Simulation summary

Formula & Theory & Remark & Length of the breaking W-F bond in the transition state [angstrom] & F···B distance in the TS geometry (bond making) [angstrom] & Magnitude of the TS imaginary frequency with the slab atoms held fixed [cm^-1] & net Bader charge on the adsorbate in the activated complex [e] & ZPE correction to the forward barrier [eV] \\
\hline
the reaction WF6* + B* → WF5* + BF* on W(110) & rev-vdW-DF2 & DFT didn't follow the whole path & 2.00 & 2.85 & 83 & -1.84 & 0.02 \\